NbTiO4 in Cmmm, +3.38% shear strain between [001] and [010]; LDA; density of states within about 0.2 eV of the Fermi energy: 0.561 states/eV per atom
Sc4CN3 in Pm-3m; PBEsol; density of states within about 0.2 eV of the Fermi energy: 0.236 states/eV per atom